First-principles data

At the DFT-r2SCAN level, SnZr₂C [P6₃/mmc, hexagonal] (using the Zr₂GeC cell parameters) shows a Young's modulus (Hill average) of 275.8 GPa, an elastic constant C11 of 307.1 GPa, an elastic constant C12 of 127.7 GPa, an elastic constant C13 of 152.7 GPa, an elastic constant C33 of 363.7 GPa and an elastic constant C44 of 141.9 GPa. Experimentally, unstrained SnZr2C (211 MAX phase, P63/mmc) has a Young's modulus of 178 GPa.

According to DFT-PBEsol, GaCu₂Fe [P4/mmm, tetragonal] has a Young's modulus (Hill average) of 196.3 GPa, an elastic constant C11 of 226.7 GPa, an elastic constant C12 of 146.3 GPa, an elastic constant C13 of 130.1 GPa, an elastic constant C33 of 239.4 GPa and an elastic constant C44 of 98.57 GPa.